First-principles data

[HSE] rhombohedral BN (space group #160): calculated VBM–CBM gap = 5.53 eV [experiment: BN (phase not stated): band gap 5.8 eV (298 K)]
[HSE] orthorhombic CaI3SCN (space group #31): calculated VBM–CBM gap = 1.74 eV